DFT results

crystal & symmetry & case & method & remark & result \\
\hline
an extra Co atom in amorphous TeO2 & - & mean over cells' lowest sites & r2SCAN meta-GGA & not checked against measurements; a learned potential made the glass; charge or spin leaves the guest in some cells & acceptor level (0/-) above E$_v$ 2.44 eV \\
hafnium diboride & P6/mmm & chlorine trapped by the hafnium vacancy & r²SCAN+rVV10 on rescaled r²SCAN geometries & not checked against measurements & base-10 logarithm of the number of vacancies per host atom needed to bind half of the chlorine atoms at 100 °C -105.9; base-10 logarithm of the number of vacancies per host atom needed to bind half of the chlorine atoms at 400 °C -59.2; base-10 logarithm of the number of vacancies per host atom needed to bind half of the chlorine atoms at 800 °C -37.6 \\
one Sb interstitial in phosphorus-doped silica glass with one P per eight Si & - & +2 charge state, Fermi level at the middle of the gap, averaged over supercells using the most stable site in each & r2SCAN meta-GGA & not checked against measurements; the glass is a bond-switching model & solution energy relative to bulk Sb 3.96 eV; E$_{sol}$ vs. isolated Sb atom 1.42 eV \\
gas-phase ligand exchange Mo((CH3)3CN)2(N(CH3)2)2 + SiH2Cl2 → Mo((CH3)3CN)2(N(CH3)2)Cl + SiH2ClN(CH3)2 & - & - & ωB97X-D3(BJ) & - & change in entropy from reactants to products at 298 K and 1 bar 3.7 J/(mol K); zero-point energy difference (products minus reactants) 4.5 kJ/mol \\
single-atom Cl adsorbate on free-standing puckered GeSe monolayer & - & - & rev-vdW-DF2 & a carrier spreads over the cell; its spin or shape changed in this method; not checked against measurements & binding energy of the free neutral atom to the sheet (positive if bound) 2.53 eV \\
GaN with 8.33% cation-site In doping in the layered-hexagonal (h-BN-type) phase, layers held planar & - & wz (0001) in-plane lattice, ε$_∥$ = +2%, 1 SQS, Ga$_{44}$In$_4$N$_{48}$ & r²SCAN+rVV10 & - & effective coordination number (ECN) of Ga 3.2; mean bond distance of Ga to its bonded neighbours 1.885 Å; effective coordination number (ECN) of In 3.9; mean bond distance of In to its bonded neighbours 2.101 Å; effective coordination number (ECN) of N 3.1; mean bond distance of N to its bonded neighbours 1.893 Å \\
zinc-blende gallium monoarsenide & - & Mg–O complex (MgGa–OAs), defect charge 0, Cs point symmetry & HSE06 at r²SCAN's lattice & - & mean O–Ga distance over 2 neighbors of the defect O atom in a 64-site cell with one k-point 1.958 Å; Mg–O bond length at the defect (64-site supercell, single k-point) 2.012 Å \\
alpha-quartz silicon(IV) oxide & P3$_2$21 & F–vacancy complex (FO–VO), net magnetization 0 μB (q = +1), 1 μB (q = 0) & r2SCAN meta-GGA & one vibration describes it poorly; the carrier changes its orbital on the way; from an extrapolated curve; such barriers missed their lab check, and real ones can be far lower & classical electron-capture energy barrier from the crossing of the configuration-coordinate curves, initial charge +1 0.00 eV \\
diamond cubic elemental silicon & Fd$\bar{3}$m & Au–S complex (AuSi–SSi), net magnetization 2 μB (q = +1), 1 μB (q = 0) & HISS & the spin is unsure; this method missed its lab check & donor level (+/0) above E$_v$ 0.69 eV; donor level (+/0) below E$_c$ 0.73 eV \\
hydroxylated monoclinic HfO2(-111), with 2.3 terminal OH and 2.3 bridging OH per nm² & - & band of the twist of CH2 bonded to C and Ga (mixed with the rock of CH3 bonded to C; the higher in wavenumber of 2 such; one mode per cell) at the reacting site after the step O-H* + GaEt3 → O-GaEt2* + C2H6, 1.3 nm² cell & r²SCAN+rVV10 & such values missed their lab check in r2SCAN+rVV10; the product may have lower forms & harmonic frequency ω 1253 cm-1; harmonic frequency of the deuterated isotopologue (D replacing H) 974 cm-1 \\
anatase TiO$_2$:Y,V (1 Y and 1 V at Ti sites, 16-formula-unit cell) & - & relaxed to zero stress, lowest-energy configuration sampled, SG P1, axes as in ideal anatase, a ≤ b & r²SCAN+rVV10 & not checked against measurements; includes local shifts around the defects & avg. Ti polar shift ∥ a 0.003 Å; site-averaged Ti polar displacement δ$_b$ 0.014 Å; c component of the average Ti polar displacement 0.033 Å \\
diamond-cubic Ge & Fd-3m & vanadium (V, which isn't a vacancy) on Ge's site, at the measured lattice, charge -1, spin 1, about Td symmetry, nucleus: Ge with 4 Ge at 2.45 Å, 8.0 Å from the atom with the most spin, mean of 12 alike & PBEsol on HSE06 geometries & - & site spin magnetisation (Voronoi-cell integration) -0.002 electrons \\
cubic aluminium arsenide & - & C–H complex (C$_{\mathrm{As}}$–H$_{\mathrm{i}}$), charge -2, C2v symmetry, local vibrational mode: the 10th highest of 14, mostly of atoms other than the defect's H and C, in a phonon gap & r2SCAN meta-GGA & its lab check passed, but had no case like this & harmonic frequency ω 295 cm-1 \\
amorphous Ga-Zn-O with Ga:Zn = 1:1 & - & H atom (of a hydroxyl; nearest O at 0.983 and 1.73 Å; its O has Ga at 2.02 Å (which has 6 O), Zn at 2.11 Å (3 O), Zn at 2.12 Å (4 O)) at interstitial H (charge -1; as a hydroxyl; nearest metals Zn at 2.2 Å, Zn at 2.3 Å, Ga at 2.4 Å, Ga at 2.5 Å and Zn at 2.6 Å) & HSE06 on r²SCAN geometries & such values missed their lab check, which had only other elements; a learned potential made the glass; metals trap two of the electrons; includes a lasting rearrangement of the glass & ²H NMR quadrupolar coupling parameter C_Q 0.232 MHz; EFG asymmetry parameter η 0.07 \\
S on Si's site with added H near the interface of SiO2 on Si0.75Ge0.25(001) strained to Si & - & located in Si$_{0.75}$Ge$_{0.25}$, interface 1 at a distance of 3.9 Å & r2SCAN meta-GGA & one site in one model; one charge is only metastable; the same calculation in HSE06 missed its lab check & (0/-1) charge transition level above the VBM of Si$_{0.75}$Ge$_{0.25}$ 0.76 eV \\
a 6-atom Ni cluster on Pt(111) & - & unreacted with the surface & RPBE & the same calculation in r2SCAN+rVV10 missed its lab check; the program warned about an electronic state & total energy difference, heaped or upright configuration minus flat-lying configuration 0.68 eV \\
amorphous In-Zn-O with In:Zn = 2:1 & - & In atom (bonded to 5 O; to 6 O without the defect; 2.51 Å from the defect) at an O vacancy (charge +2; the missing O was bonded to 4 In and 1 Zn; nearest metals Zn at 2.3 Å, In at 2.4 Å, In at 2.4 Å, In at 2.5 Å and In at 2.8 Å) & HSE06 on r²SCAN geometries & such values missed their lab check, which had only other elements; a learned potential made the glass; includes a lasting rearrangement of the glass & ¹¹⁵In NMR quadrupolar coupling parameter C_Q -314 MHz \\
wet-etch step in which H$_3$PO$_4$ in water breaks the Si-N bond of the SiCN cluster model SiF$_3$-N(CH$_3$)$_2$ & - & with 3 extra explicit water molecules and 1 M etchant, via an associative route & ωB97M-V/C-PCM//B3LYP-D4 & this method missed its lab check & relative Gibbs energy of the pre-reactive complex (25 °C, separated reactants as zero) 30.2 kJ/mol; ΔG$_{TS1}$ vs. isolated reactants (Si–O bond making plus 4 H transfers, T = 25 °C) 36.1 kJ/mol; Gibbs energy change from the separated reactants to the first intermediate (adduct) at 25 °C -50.5 kJ/mol; G$_{rel}$(TS2) at 25 °C (Si–O bond making, isolated reactants = 0) -21.4 kJ/mol; free energy of intermediate 2 (an adduct) with respect to the isolated reactants at 25 °C -62.8 kJ/mol; G(INT3, adduct) − G(separated reactants) at 25 °C -63.5 kJ/mol \\
splitting of surface-bound (CH$_3$)$_3$CNH$_2$ into surface-bound (CH$_3$)$_3$CNH and H on the molybdenum (110) surface already carrying 2.3 ethylcyclopentadienyl ligands per square nanometer & - & A = 1.75 nm² & optB88-vdW//rev-vdW-DF2 & the same calculation in rev-vdW-DF2 missed its lab check on clean surfaces' barriers; the clean surface's cell may differ in width & transition-state destabilization relative to the clean surface, both energies referenced to the gas (positive = less stable) 0.51 eV \\
the reaction cyclo[C(CHCH2)CH(O)CHCHCH]* + O* → cyclo[C(CHCH)CH(O)CHCHCH]* + OH* on Rh(100) & - & - & rev-vdW-DF2 & not checked against measurements & ΔE of reaction with adsorbates at infinite separation -0.02 eV \\
zinc-blende Si$_{0.5}$Ge$_{0.5}$ & F$\bar{4}$3m & substitutional Nb impurity at the Si site (NbSi), an ordered alloy, charge 0, spin 1/2, about D2d symmetry, nucleus: Si with 4 Ge at 2.39 to 2.40 Å, 3.97 Å from the atom with the most spin, mean of 8 alike & HSE06 hybrid DFT & the isotropic part lacks core polarization & ²⁹Si HFC A$_{xx}$ (principal value of smallest magnitude) -24.1 MHz; middle principal silicon-29 HFC value by magnitude -24.2 MHz; largest-magnitude principal value of the ²⁹Si hyperfine tensor -27.5 MHz \\
interstitial H near the interface of SiO2 on the polar faces of Al0.25Ga0.75N & - & 0.0 Å into the amorphous SiO2 from interface 2, the N face, (000-1), of Al0.25Ga0.75N against SiO2, bonded to 1 O at charge +1, bonded to 1 N at charge -1 & HSE06 hybrid DFT & one site in one model; a metastable level; the H stays a proton, with its electrons on the stack's own atoms; its depth differs with its charge; this method missed its lab check; includes rebonding & trap energy E$_T$ − E$_v$ in Al$_{0.25}$Ga$_{0.75}$N band-edge reference, vertical transition 0 → +1 1.50 eV; E$_{rel}$ (q: 0 → +1, after the vertical transition) 1.70 eV; mass-weighted distortion ΔQ (+1/0) 11.9 amu^½ Å \\
atomic Cl adsorbed on Si-terminated TaSi2(10-12) precovered with 15.7 F per nm² & - & 1.53 nm² cell & optB88-vdW//rev-vdW-DF2 & the same calculation in rev-vdW-DF2 missed its lab check on clean surfaces; the surface itself rearranges; the layer rearranges into a lower form than its reference; the search may have missed a lower arrangement of the layer; may include a further rebuilding of the surface & adsorption energy (negative values indicate binding) -2.71 eV; change in adsorption energy relative to the clean surface (positive = weaker binding) 0.86 eV \\
InAlP$_2$ (space group P-4m2) in which Be replaces 3.12% of the Al atoms (3.4×10²⁰ cm⁻³) & - & ordered alloy, neutral dopants in a periodic supercell, undoped r2SCAN lattice parameters, without SOC & r2SCAN meta-GGA & not checked against measurements & computed E$_g$ (undoped host) 1.919 eV \\